monoclinic InGaAs2 (Cm) / MS2 (remark: doubtful: it includes the strain energy of another functional's geometry) / ΔH_mix relative to InAs (P63mc) and GaAs (P63mc): 7.530 meV atom⁻¹